Calculated properties

| crystal | space group | method | net magnetization [μ_B/atom] |
|---|---|---|---|
| Cd₃YbO₄ | Cmmm | DFT-r2SCAN | 0.05 |
| SnAl₂Ti₅ | I4/mmm | DFT-r2SCAN | 0.00 |
| Co₂CeSi₂ | I4/mmm | DFT-r2SCAN | 0.09 |
| Eu3Ag2 | P4/mbm | DFT-r2SCAN | 4.49 |
| Ti₄CeLaNa₂O₁₂ | C2 | r2SCAN+U | 0.05 |
| Mg₁₄CuCaO₁₆ | Pmmm | DFT-r2SCAN | 0.00 |
| AlGa₂Ir₂CoZr₃ | Amm2 | DFT-r2SCAN | 0.08 |
| KEuI3 | Cmcm | r2SCAN+rVV10 | 1.40 |
| ULiRbCl₅ | C2/c | r2SCAN+U | 0.38 |
| WMg₂CuO₆ | P1 | DFT-r2SCAN | 0.00 |
| Tl3Cr2ZrSe6 | C2/m | r2SCAN+rVV10 | 0.58 |
| OsUTlO₆ | Imma | DFT-r2SCAN | 0.00 |
| VLi₄F₇ | F4̄3m | r2SCAN+U | 0.17 |
| CaV₂P₂O₈ | C2/c | r2SCAN+U | 0.00 |
| GdKSeS | R3m | r2SCAN+rVV10 | 0.00 |
| RhCu₃F₉ | Cc | DFT-r2SCAN | 0.00 |
| ZrY₂Si₂ | P4/mbm | DFT-r2SCAN | 0.00 |
| Ni₃CoLa₆ | P2₁/c | DFT-r2SCAN | 0.00 |
| Cd₃La₄Li | I4/mmm | DFT-r2SCAN | 0.18 |
| GaBa₂Ge | P2₁/m | DFT-r2SCAN | 0.00 |
| In₃MnBr₅ | I4/mcm | r2SCAN+U+rVV10 | 0.00 |
| Ca₂CuTe₄O₁₀F₂ | P1̄ | DFT-r2SCAN | 0.00 |
| URbCsCl₆ | P3̄1c | r2SCAN+U | 0.22 |
| Ga₈Co₄Sc | I4/mmm | DFT-r2SCAN | 0.00 |
| NpScO₄ | Cmmm | r2SCAN+U | 0.00 |
| Y3Co3Ni | Cmcm | DFT-r2SCAN | 0.00 |
| CoCa₇N₆ | Pbcn | DFT-r2SCAN | 0.00 |
| La₅SiBi₂ | Pnma | r2SCAN+rVV10 | 0.00 |
| Ti2Pd3In2 | R-3m | DFT-r2SCAN | 0.00 |
| Nb3Co8Zn | R3m | DFT-r2SCAN | 1.04 |
| Tl2CuCrSe4 | C2/c | r2SCAN+rVV10 | 0.12 |
| YZr5In6 | Immm | DFT-r2SCAN | 0.09 |